Calculations on Hf2TiSnO8 in #71 with PBE (remark: doubtful: it includes the strain energy of another functional's geometry) yield an energy of mixing from HfTiO4 and HfSnO4 in the Cmmm structure of 17.12 meV/atom.